Calculated properties

r²SCAN+rVV10 gives Ga7Al7O18 (R32) a total magnetic moment per atom of 0.00 μ_B/atom.
DFT (r2SCAN) predicts that the (201) face of Sc2Fe3Si5 (scandium iron silicide) (P4/mnc) has a workfunction of 4.24 eV.
DFT (r2SCAN) predicts that WC-type CrC (P-6m2) has a formation energy from the elements of 0.09 eV atom⁻¹.
DFT (r2SCAN) predicts that Zn9SnS10 (zinc tin sulfide) (C2) has a formation energy from the elements of -0.90 eV atom⁻¹.
r²SCAN+rVV10 predicts that the (100) face of K2ZnO2 (potassium zinc oxide) (Ibam) has a surface energy σ of 0.65 J/m^2.
DFT (r2SCAN) gives BaCu2Se2 (barium copper selenide) (I4/mmm) (elements: metals) (remark: another defect is cheaper) a formation energy of the most stable exchange antisite pair of 2.57 eV.
DFT (r2SCAN) predicts that the (001) face of Ba3IF5 (P4/nmm) has an ionization potential (IP) of 7.17 eV.
hybrid DFT (HSE06) predicts that Zn3BeS4 (zinc beryllium sulfide) (R3m) has a formation energy from the elements of -0.98 eV atom⁻¹.
DFT (r2SCAN) gives CsY2Ru6Ge4As2 (I4/mmm) an average volume per atom of 20.1 A^3/atom.
DFT (r2SCAN) predicts that the (331) surface of RhIrP (F-43m) has a surface energy σ of 2.04 J/m^2.
DFT (r2SCAN) gives Na2SrBr4 (sodium strontium bromide) (Pbam) a ρ_calc of 3.41 g/cm³ and a cohesive energy E_c of 3.35 eV atom⁻¹.
hybrid DFT (HSE06) gives Ti(CO3)2 (Pa-3) a calculated bandgap energy of 3.84 eV.
DFT (r2SCAN) predicts that TiCoB3 (titanium cobalt boride) (Cmcm) has a total magnetic moment per atom of 0.00 μ_B/atom.
DFT (r2SCAN) gives a H_i center in Pb3InTe4 (lead indium telluride) (Pm-3m) a binding energy of a single interstitial H atom of -0.54 eV, a relaxation volume of one H interstitial of 19.5 Å³ and a difference in total cell magnetic moment (with minus without one interstitial H atom) of 0.00 Bohr magnetons.
hybrid DFT (HSE06) gives AlTaO4 (aluminum tantalum oxide) (P4_2/n) a calculated bandgap energy of 5.19 eV.
DFT (r2SCAN) predicts that a neutral O vacancy in KBa3Sr4Ir4Ta4O24 (P-43m) has a total magnetic moment difference (cell with one vacancy minus perfect cell) of 1.12 Bohr magnetons.
DFT (r2SCAN) gives CrTi2O6 (chromium titanium oxide) (I4_1/amd) a modulus of rigidity (G) of 56 GPa and an E of 155 GPa.
DFT (r2SCAN) gives CdI2-type GeI2 an ε_∞ (r2SCAN) of 7.35.
r²SCAN+rVV10 predicts that K2Ti3Sb2Te2 (P-3m1) (orbitals: K Sb Te Ti) has a relative contribution of potassium s orbitals to the Fermi-level density of states of an unsupported layer of 21 %, a relative contribution of antimony s orbitals to the Fermi-level density of states of an unsupported layer of 0.00 %, a Sb p contribution to the monolayer DOS at the Fermi level of 2 %, a relative contribution of tellurium s orbitals to the Fermi-level density of states of an unsupported layer of 1 %, a Te p contribution to the monolayer DOS at the Fermi level of 4 % and a relative contribution of titanium s orbitals to the Fermi-level density of states of an unsupported layer of 0.00 %.
DFT (r2SCAN) predicts that Pt4Ag4Ga intermetallic (P-3m1) has a ρ_calc of 14.15 g/cm³, a decomposition energy (negative if stable) of 32 meV/atom, a cohesive energy E_c of 4.32 eV atom⁻¹ and a DOS(E_F) of 0.37 per eV per atom.
DFT (r2SCAN) gives LaSnTaO6 (lanthanum tin tantalum oxide) (Pna2_1) a calculated minimum direct band gap of 4.20 eV.
r²SCAN+rVV10 gives CuIn2AsSe2 (I-4m2) a formation energy from the elements of -0.47 eV atom⁻¹.
r²SCANh gives Sr4RuO6 (strontium ruthenium oxide) (R-3c) a calculated minimum direct band gap of 1.53 eV, a calculated energy gap including spin-orbit interaction of 1.45 eV, a ρ_calc of 5.62 g/cm³ and a decomposition energy (negative if stable) of -11 meV/atom.
DFT (r2SCAN) gives GaSbO4 (I4_1md) an average volume per atom of 10.8 A^3/atom.